Calculated properties

Calculations on a Ga atom (bonded to 4 O; 3.45 Å from the defect) at interstitial H (charge +1; as a hydroxyl; nearest metals In at 2.7 Å, In at 2.7 Å, In at 2.8 Å, Ga at 3.0 Å and Ga at 3.4 Å) in amorphous InGaO_x (In/Ga = 1/1) with LAK on r2SCAN geometries (remark: such values missed their lab check; a learned potential made the glass) yield a NQCC C_Q for Ga-71 of 18.5 MHz.
With RPBE on rev-vdW-DF2 geometries, we obtain for single Cs atom on freestanding 1H-phase NbS₂ monolayer with two S vacancies on opposite faces at nearest sites (remark: the same calculation in r2SCAN+rVV10 missed its lab check) a relative energy of the permeation transition state (reference: isolated atom) of 1.95 eV and an energy relative to an adatom on the pristine sheet at the transition state for passing through of 5.26 eV.
Calculations on perovskite KTaO3 (stress-free, space group Pm-3m, pseudocubic axes a ≤ b ≤ c, single domain at 0 K and fixed strain) with LDA (remark: the same calculation in r2SCAN+rVV10 missed its lab check; the soft mode is very sensitive to the pseudopotentials) yield a b-axis relative permittivity between −1 and +1 MV/cm of 121, a change in polarization along b on applying 1 MV/cm of 10.61 μC/cm2 and an energy storage density at 1 MV/cm along b of 4.67 J/cm³.
Calculations on the reaction Rh(C2H4)2(Cp)* → Rh(C2H4)(Cp)* + C2H4* on Rh(111) with harmonic transition-state theory on optB88-vdW//rev-vdW-DF2 (remark: the same calculation in rev-vdW-DF2 missed its lab check on barriers; an adsorbate's ring lies on the surface, and has nearly left its metal; a lower path, on which other bonds change too, may exist) yield a common logarithm of the rate constant of the back reaction in s⁻¹ per site, at 300 °C and unit coverages of -13.7.
With r2SCAN molecular dynamics, we obtain for one impact of a neutral 50 eV Ar atom on H-terminated Si(111) with 7.8 H per nm² replaced by F (vertical incidence, aimed 0.1 Å from the highest Si, line passing 0.10 Å from an F at z = +1.6 Å and 0.10 Å from an Si at z = 0 (z up from the top), slab 0 K, depth below the host's top atom, negative above) (remark: one trajectory, not a mean) a slab kinetic energy at 283 fs of 4.93 eV and a slab kinetic energy at 492.8 fs of 3.21 eV.
Calculations on the reaction SiHCl3* → SiHCl2* + Cl* on Ni/Si-terminated NiSi(111) precovered with 0.6 iPr-dad per nm² (1.54 nm² cell, iPr-dad: 1,4-diisopropyl-1,4-diazabutadiene) with optB88-vdW//rev-vdW-DF2 (remark: the same calculation in rev-vdW-DF2 missed its lab check on clean surfaces' barriers; the path may rise further; any barrier to entering the layer is left out; only an estimate, as no saddle converged) yield an apparent activation barrier, referenced to the gas-phase reactant of -0.28 eV.
With G0W0@ωB97X-D3(BJ)//ωB97X-D3(BJ), we obtain for gaseous Si(nPr)Cl (name: chloro(propyl)silicon) a binding energy of occupied level 1, counted from the highest, with levels of like energy grouped of 8.8 eV, a binding energy of occupied level 2, counted from the highest, with levels of like energy grouped of 11.7 eV, a binding energy of occupied level 3, counted from the highest, with levels of like energy grouped of 12.0 eV, a binding energy of occupied level 4, counted from the highest, with levels of like energy grouped of 12.7 eV, a binding energy of occupied level 5, counted from the highest, with levels of like energy grouped of 13.4 eV and a binding energy of occupied level 6, counted from the highest, with levels of like energy grouped of 14.4 eV.
Calculations on layered hexagonal (held flat) ZnO with Ca on 25% of the cation sites (clamped to the wurtzite phase's (0001) plane at +3% biaxial strain, one quasi-random Zn36Ca12O48 cell) with LDA (remark: not checked against measurements) yield an a of 3.423 Å and a c of 4.612 Å.